Simulation summary

Crystal  System  Method  Total spin moment for q = -1 [μB]  Total spin moment for q = -2 [μB]
alpha-gallium nitride  substitutional calcium on the gallium site adjacent to substitutional zinc on the gallium site  HSE06 hybrid DFT  1  0